Computed values

r2SCAN+rVV10 run on L12 Ni3Si(110)/trigonal Nd2O2S(0001) interface (remark: this method failed a lab check: work of separation) finished: work of separation = 2.25 J/m²
r2SCAN+rVV10 run on Ag(111)/Ga2O3(11−20) (corundum structure) finished: spacing = 2.22 Å
r2SCAN+rVV10 with HSE06 band edges run on tetragonal CdZnTe2(100) [zincblende (110)] contacted by hexagonal Ti2AlC(0001) (remark: this method failed a lab check: a barrier's change between two metals on one substrate) finished: electron barrier = 0.22 eV, hole barrier = 1.31 eV
HSE06 + SOC run on AlSb/Ga0.4375Al0.5625Sb heterojunction on a (001) Al0.6875Ga0.3125Sb substrate finished: electron barrier from the first layer into the second = -0.080 eV, hole barrier from the first layer into the second = -0.204 eV, calculated first layer's gap = 1.516 eV, calculated second layer's gap = 1.232 eV
dielectric-dependent PBE0 run on B2O3 on an InAs substrate (remark: a learned potential made the glass; this method failed its lab check) finished: calculated insulator gap = 10.383 eV
r2SCAN+rVV10 run on Fe(110)/Si3N4(0001) (β-silicon nitride structure) finished: spacing = 1.33 Å
r2SCAN+rVV10 with HSE06 band edges run on tetragonal MgF2(110)/monoclinic SrGeO3(10-1) interface finished: valence offset (film less substrate) = -2.65 eV, conduction offset (film less substrate) = 1.71 eV
r2SCAN with HSE06's opening run on a-SiO2/largely crystalline HfO2 stack with a dipole layer of 75% Ti/25% C oxide (remark: a learned potential made the glass) finished: calculated slab gap = 4.372 eV
r2SCAN+rVV10 run on P4/nmm LaOBr(001) on Fm-3m TiC(100) (remark: an idealized interface; this method failed its lab check) finished: inverse interface capacitance with frozen ions = 7.1 m²/F, added equivalent oxide thickness with frozen ions = 2.5 Å
r2SCAN+rVV10 run on cubic CoSi2(110)/hexagonal Mo2GaC(0001) interface finished: work of separation = 4.76 J/m², shortest distance across = 2.29 Å, contact potential = 0.28 eV
r2SCAN+rVV10 with HSE06 band edges run on C2/c Ta2O5(110) on F-43m GaN(110) finished: valence offset (film less substrate) = -1.37 eV, conduction offset (film less substrate) = 0.31 eV
dielectric-dependent PBE0 run on Ba0.7Ta0.3O1.45 on a 4H-SiC substrate (remark: a learned potential made the glass) finished: calculated insulator gap = 5.111 eV